Calculated properties

| Formula | Symmetry | Case | Theory | Theoretical band gap [eV] | measured |
|---|---|---|---|---|---|
| orthorhombic Nb₃B₄ | Immm, orthorhombic | (100) face, 7.8 Å film | HSE06 | 0.00 | bulk Nb3B4 (Immm): band gap 0 eV (metallic, no gap) |